Simulation summary

compound & case & functional & remark & quadrupole coupling eQVzz/h of ⁹¹Zr [MHz] & field-gradient asymmetry η \\
\hline
monoclinic zirconia & chlorine dopant on an oxygen site paired with an yttrium dopant on a zirconium site, charge -1, spin 1/2, on the O site with 3 Zr at a mean 2.09 Å, about C1 symmetry, nucleus: Zr with 6 O at 2.09 to 2.29 Å and 1 Cl at 2.46 Å, with the most spin & DFT-HSE06 & not checked against measurements & -28.1 & 0.78 \\